formula	space group	case	functional	remark	result
tetradymite-type Sb2SeTe2	-	substitutional molybdenum impurity at the antimony site, 1 in every 14 substituted	mBEEF	-	net spin moment of the cell 3.002 μB; largest spin moment on one atom 2.376 μB
ordered Ba0.5Sr1.5VO4	No. 38	-	vdW-DF	doubtful: it includes the strain energy of another functional's geometry	energy of mixing from Sr2VO4 and Ba2VO4 in the I4/mmm structure 12.68 meV/atom